Calculated properties

When orthorhombic C₂MoY (Pnma, no. 62) is calculated with DFT-PBEsol, the volumetric mass density is 6.84 g/cm^3, the energy relative to competing phases is 37 meV per atom and the DOS at EF is 0.38 per eV per atom.

When tetragonal Li₂CaSiO₄ (lithium calcium silicate) (I4̄2m, no. 121) is calculated with G0W0@r²SCAN, before the exciton, the computed G0W0 band gap without excitonic effects is 8.61 eV.

We ran DFT-r2SCAN on Tl-1212 CaCu₂O₇Sr₂Tl and found that its magnetization M is 0.00 μB/atom.

We ran PBEsol+DMFT at 600 K, paramagnetic on trigonal GaIr₂O₆ (P321, no. 150) and found that its correlation-induced mass enhancement calculated with DMFT is 1.46, its Sommerfeld coefficient γ per formula unit from DMFT is 30.9 mJ/(mol K²), its largest DMFT instantaneous on-site magnetic moment (z component) is 1.48 μ_B, its maximum persistent local magnetic moment along one axis in the paramagnetic state (DMFT) is 0.50 μ_B and its DMFT gap in the paramagnetic phase is 0.0 eV.